Simulation summary

Task: estimate the r2SCAN+rVV10 result for K2PdBr4 (P4/mmm).
Answer: compression modulus 15 GPa